DFT (r2SCAN) run on tetragonal Sc₂Rh₄Pt₂B (I4/mmm), neutral platinum-on-rhodium antisite defect (Pt_Rh), supercell of 36 atoms finished: average outward relaxation of the first-neighbor shell around the defect = 0.029 Å, displacement d_max of the most displaced host atom = 0.029 Å
DFT (PBEsol) run on cubic CrIr₃ (Pm3̄m), platinum atom occupying an iridium lattice site (Pt_Ir), 1 out of 24 (remark: doubtful) finished: substitution energy E_sub = 0.04 eV